r²SCAN run on Mo3Mn3B4 in Amm2 finished: bulk modulus = 250 GPa